DFT results

With ωB97M-V//r2SCAN+rVV10 with a CCSD(T) cluster correction, we obtain for the etch step (*O)Si(CH3)3 + HI(g) → (*O)SiI(CH3)2 + CH4(g) (HI replacing CH3) on tetragonal α-cristobalite SiO₂(101) slab covered by 2.4 OSi(CH3)3 and 2.4 OH per nm² (1.63 nm^2 surface supercell) (remark: r2SCAN+rVV10 missed its lab check on barriers) an activation barrier (from the adsorbed state) of 1.52 eV, a transition-state energy (relative to the separated reactants) of 1.34 eV, a reverse barrier (from the adsorbed products) of 2.56 eV and an overall barrier (largest rise from any state to a later one, desorption included) of 1.52 eV.
With r2SCAN+rVV10, we obtain for the reaction SiCl2* → SiCl* + Cl* (decomposition of an adsorbed fragment; the group's Cl moves to a surface Si atom that is two bonds from its site) bridging the two atoms of one dimer (Si and Si) on otherwise adsorbate-free Si₀.₅Ge₀.₅(001) 2×1 surface, epitaxially strained to Si (−2.0%) (periodic surface cell, 2.36 nm²) (remark: this method missed its lab check on barriers; one random arrangement of the alloy) an activation barrier of 0.53 eV and a reverse barrier of 0.55 eV.
Calculations on the etch step (*Cl)2(*N)GaCl → the surface without it + GaCl3(g) (GaCl3 leaving; once the site has reacted with 3 Cl2) on pristine GaN(101̄0) (supercell cross-section 0.99 nm²) with RPBE//r2SCAN+rVV10 (remark: not checked against measurements; it's only for a move to another site; the saddle may be that of another motion) yield an activation barrier of 0.61 eV, a reverse barrier (from an intermediate) of 1.65 eV and an overall barrier (largest rise from any state to a later one, desorption included) of 1.41 eV.
Calculations on the reaction SiH2Cl2(g) → SiH2Cl* + Cl* (dissociative adsorption) at two bonded surface atoms (bare Ge and bare Ge) on otherwise H-terminated Ge(110) (periodic surface cell, 1.36 nm²) with HSE06-D3(BJ)//r2SCAN+rVV10 with a ωB97M-V cluster correction (remark: r2SCAN+rVV10 missed its lab check on barriers) yield an activation barrier (from the adsorbed state) of 0.53 eV, a transition-state energy (relative to the separated reactants) of 0.05 eV, a reverse barrier of 1.75 eV and an overall barrier (largest rise from any state to a later one) of 0.53 eV.
With optB88-vdW//r2SCAN+rVV10, we obtain for the reaction Hthd → thd* + H* (by O-H scission; Hthd = 2,2,6,6-tetramethyl-3,5-heptanedione (enol)) on clean W(110) surface (simulation cell cross-section 1.48 nm²) (remark: r2SCAN+rVV10 missed its lab check on barriers) an activation barrier (from the adsorbed state) of 0.93 eV and a transition-state energy (relative to the separated reactants) of -1.71 eV.
Calculations on the etch step (*N)2(*NH)SiF + HF(g) + HF(g) → (*N)(*NH)SiF2 + *NH + HF(g) (HF breaking the Si-N back bond (to *N), with a second HF as the proton's relay) on β-Si₃N₄(0001) with a mixed termination of 6.0 OH nm⁻² and 6.0 NH nm⁻² (supercell cross-section 1.50 nm²) with HSE06-D3(BJ)//r2SCAN+rVV10 with a CCSD(T) cluster correction (remark: r2SCAN+rVV10 missed its lab check on barriers; the surface is metastable, as it has a lower form) yield an activation barrier (from the adsorbed state) of 1.29 eV, a transition-state energy (relative to the separated reactants) of 0.49 eV and a reverse barrier (from the adsorbed products) of 0.65 eV.
With RPBE//r2SCAN+rVV10, we obtain for the etch step CH2F2(g) → CH2F (on 1 Hf and 1 O) + F (on 1 Hf) (CH2F2 breaking its C-F bond) on bare amorphous HfO2 (1.19 nm² cell) (remark: not checked against measurements; one patch of a glass that a learned potential made) an activation barrier (from the adsorbed state) of 0.89 eV, a transition-state energy (relative to the separated reactants) of 0.63 eV and a reverse barrier of 2.63 eV.
Calculations on the reaction O-H* + MoO2(acac)2 → O-MoO2(acac)* + Hacac (MoO2(acac)2 = bis(acetylacetonato)dioxomolybdenum) on amorphous Ta2O5 with 4.7 OH per nm² (1.27 nm² cell) with rev-vdW-DF2//r2SCAN+rVV10 (remark: r2SCAN+rVV10 missed its lab check on barriers; a higher saddle may lie on the way; a lower path may exist; one patch of a glass that a learned potential made; the slab has a lower form) yield an activation barrier (from the adsorbed state) of 0.26 eV and a transition-state energy (relative to the separated reactants) of -1.39 eV.